{"compound": "Ga₂SnTe", "space_group": "No. 115", "system": "carriers: holes, per-atom: 0.1", "method": "r2SCAN", "r2SCAN-calculated critical temperature for superconductivity at a hole doping level of 0.1 per atom [K]": 2.5, "anisotropic Tc at a doping of 0.1 holes per atom (r2SCAN) [K]": 2.6, "e-ph coupling parameter for 0.1 doped holes per atom using the r²SCAN functional": 0.65, "Allen–Dynes log-average phonon frequency (0.1 holes/atom, r2SCAN) [meV]": 8.8}
{"compound": "ZnSnAsP", "space_group": "No. 9", "system": "carriers: holes, per-atom: 0.1", "method": "r2SCAN", "r2SCAN-calculated critical temperature for superconductivity at a hole doping level of 0.1 per atom [K]": 0.0, "anisotropic Tc at a doping of 0.1 holes per atom (r2SCAN) [K]": 0.0, "e-ph coupling parameter for 0.1 doped holes per atom using the r²SCAN functional": 0.28, "Allen–Dynes log-average phonon frequency (0.1 holes/atom, r2SCAN) [meV]": 14.6}
{"compound": "CaGeTe₂", "space_group": "No. 166", "system": "carriers: holes, per-atom: 0.1", "method": "r2SCAN", "r2SCAN-calculated critical temperature for superconductivity at a hole doping level of 0.1 per atom [K]": 2.8, "anisotropic Tc at a doping of 0.1 holes per atom (r2SCAN) [K]": 3.0, "e-ph coupling parameter for 0.1 doped holes per atom using the r²SCAN functional": 0.65, "Allen–Dynes log-average phonon frequency (0.1 holes/atom, r2SCAN) [meV]": 8.9}
{"compound": "Cu₂ZnSnTe₂Se₂", "space_group": "No. 1", "system": "carriers: holes, per-atom: 0.1", "method": "r2SCAN", "r2SCAN-calculated critical temperature for superconductivity at a hole doping level of 0.1 per atom [K]": 0.0, "anisotropic Tc at a doping of 0.1 holes per atom (r2SCAN) [K]": 0.0, "e-ph coupling parameter for 0.1 doped holes per atom using the r²SCAN functional": 0.21, "Allen–Dynes log-average phonon frequency (0.1 holes/atom, r2SCAN) [meV]": 10.1}
{"compound": "Y₂ScN₃", "space_group": "No. 71", "system": "carriers: holes, per-atom: 0.1", "method": "r2SCAN", "r2SCAN-calculated critical temperature for superconductivity at a hole doping level of 0.1 per atom [K]": 0.2, "anisotropic Tc at a doping of 0.1 holes per atom (r2SCAN) [K]": 0.5, "e-ph coupling parameter for 0.1 doped holes per atom using the r²SCAN functional": 0.31, "Allen–Dynes log-average phonon frequency (0.1 holes/atom, r2SCAN) [meV]": 32.1}